First-principles data

We ran LDA on the (010) surface of PtPd3Ni2Si3 [Amm2] (21.1 Å film) (remark: doubtful: it includes the strain energy of another functional's geometry) and found that its surface energy is 2.45 J/m².